Sc3Ni8Zn3Al2 in Pm-3m was studied in r2SCAN meta-GGA, where its K0 equals 147 GPa.